Calculated properties

OH⁻-induced cleavage of the Si-C bond of SiF₃-C₆H₅ in water (cluster model of an as-deposited or plasma-treated low-k film), 3 further explicit waters, etchant at 1 mol/L, associative path; r2SCAN-D4/SMD//B3LYP-D4 (remark: this method missed its lab check); Gibbs free energy of the first intermediate (adduct) relative to the separated reactants at 25 °C -59.8 kJ/mol; Gibbs energy at 25 °C of the second transition state, where the silicon–oxygen bond forms, referenced to infinitely separated reactants -21.1 kJ/mol; Gibbs free energy change from the separated reactants to the second intermediate, an adduct, at 25 °C -21.4 kJ/mol; relative free energy of the third TS with respect to the separated reactants, Si-C scission and H transfer at 25 °C 53.6 kJ/mol; ΔG of the product complex vs. separated reactants (25 °C) -160.7 kJ/mol
aqueous OH⁻ cleaving the Si-Si bond of SiF₃-SiH₂PH₂ (phosphorus-doped Si, cluster model), 3 further explicit waters, etchant at 1 mol/L, associative path; LC-ωPBE-D3(BJ)/SMD//B3LYP-D4 (remark: this method missed its lab check); Gibbs free energy of the first intermediate (adduct) relative to the separated reactants at 25 °C -66.1 kJ/mol; ΔG(separated reactants → TS2) for Si–Si bond cleavage at 25 °C 19.4 kJ/mol; relative Gibbs energy ΔG of INT2 (bond cleaved, incoming group bound to the central atom, 25 °C, separated reactants as zero) 6.8 kJ/mol; ΔG of the product complex vs. separated reactants (25 °C) -168.2 kJ/mol
aqueous cleavage of the Hf-O bond of Hf(OH)₃-OHf(OH)₃ (a cluster model of HfO₂) by oxalic acid, 3 further explicit waters, etchant at 1 mol/L, a path on which the metal first binds the new group; LC-ωPBE-D3(BJ)/SMD//B3LYP-D4 (remark: this method missed its lab check; includes the metal's uptake of water; the metal may hold too few waters; forms with a further bridge, which can be much lower, were left out); Gibbs free energy at 25 °C of intermediate Int1 (after the metal binds a new ligand other than water, before bond cleavage) referenced to the infinitely separated reactants -154.3 kJ/mol; Gibbs energy at 25 °C of the second transition state, where the hafnium–oxygen bond forms, referenced to infinitely separated reactants -128.6 kJ/mol; Gibbs free energy of the second intermediate (bond intact, new non-water ligand on the metal) relative to the separated reactants at 25 °C -182.2 kJ/mol; Gibbs free energy of TS3 (Hf-O bond cleavage) relative to the separated reactants at 25 °C -128.2 kJ/mol; ΔG of the product complex vs. separated reactants (25 °C) -167.1 kJ/mol
the aqueous cleavage of the Si-N bond of Si(NH2)3-NH2 (a cluster model of silicon nitride) by acid hydrolysis with H3O⁺, 4 further explicit waters, etchant at 1 mol/L, associative path; ωB97M-V/C-PCM//B3LYP-D4 (remark: this method missed its lab check; a structure keeps a stray imaginary mode); Gibbs free energy of the first intermediate (adduct) relative to the separated reactants at 25 °C -28.4 kJ/mol